Simulation summary

crystal & space group & system & method & remark & result & experiment \\
\hline
Hf$_{4}$CuZn & P4/mcc, no. 124 & - & r2SCAN+D3(BJ) & - & mean density of states in a window of roughly ±0.4 eV centred on E$_{F}$ 1.015 states/eV per atom & - \\
Pd$_{2}$Ag$_{7}$ & P$\bar{6}$2m, no. 189 & Cd on the Ag site (Cd$_{\mathrm{Ag}}$) (13-fold site), sublattice concentration 1/21 & hybrid DFT (HSE06) & - & mean density of states in a window of roughly ±0.4 eV centred on E$_{F}$ 0.250 states/eV per atom & - \\
WRu$_{2}$Zn & Fm$\bar{3}$m, no. 225 & - & r2SCAN+D3(BJ) & - & mean density of states in a window of roughly ±0.4 eV centred on E$_{F}$ 0.164 states/eV per atom & - \\
Cr$_{3}$HfTi$_{2}$N$_{6}$ & P3m1, no. 156 & - & DFT (PBEsol) & - & mean density of states in a window of roughly ±0.4 eV centred on E$_{F}$ 0.457 states/eV per atom; degree of spin polarisation around E$_{F}$ 15.30 %; largest single-site spin moment (m$_{max}$) 2.153 μB & - \\
Zr3Cr8Al & P3m1 & neutral Al-on-Cr antisite (site 1 of 4), 36-atom cell & DFT (PBEsol) & - & mean density of states in a window of roughly ±0.4 eV centred on E$_{F}$ 1.021 states/eV per atom & - \\
niobium monoxide & Pm$\bar{3}$m, no. 221 & Rh on the Nb site (Rh$_{\mathrm{Nb}}$), sublattice concentration 1/12 & AM05 & doubtful: the run may have ended in a false, metastable or unconverged electronic or spin state & mean density of states in a window of roughly ±0.4 eV centred on E$_{F}$ 0.485 states/eV per atom; cell spin magnetic moment 0.001 μB; largest single-site spin moment (m$_{max}$) 0.001 μB & - \\
HfZr3Al2C2 & P3m1 & Ge substituting for C (next to 6 Zr), 1 in 8 & BEEF-vdW & - & mean density of states in a window of roughly ±0.4 eV centred on E$_{F}$ 0.414 states/eV per atom & - \\
YSc$_{2}$O$_{4}$ & Cmcm, no. 63 & P on the O site (P$_{\mathrm{O}}$) (next to 2 Sc and 2 Y), sublattice concentration 1/24 & HSE12 & - & mean density of states in a window of roughly ±0.4 eV centred on E$_{F}$ 0.100 states/eV per atom & - \\
Mn$_{2}$CoSn & F$\bar{4}$3m, no. 216 & - & hybrid DFT (HSE06) & doubtful: the run may have ended in a false, metastable or unconverged electronic or spin state & mean density of states in a window of roughly ±0.4 eV centred on E$_{F}$ 0.381 states/eV per atom; degree of spin polarisation around E$_{F}$ -26.60 %; largest single-site spin moment (m$_{max}$) 4.004 μB & - \\
W7Mo & R-3m & - & vdW-DF3-opt1 & - & mean density of states in a window of roughly ±0.4 eV centred on E$_{F}$ 0.572 states/eV per atom & - \\
TaNbVN$_{3}$ & P3m1, no. 156 & C on the N site (C$_{\mathrm{N}}$) (next to 3 Nb and 3 Ta), 16.7% C doping & DFT (r2SCAN) & - & mean density of states in a window of roughly ±0.4 eV centred on E$_{F}$ 0.313 states/eV per atom & - \\
Heusler Co2MnGa & Fm-3m & - & optB88-vdW & - & mean density of states in a window of roughly ±0.4 eV centred on E$_{F}$ 0.716 states/eV per atom; degree of spin polarisation around E$_{F}$ 59.14 %; largest single-site spin moment (m$_{max}$) 2.669 μB & ordered moment 3 μB (L21, for Mn) \\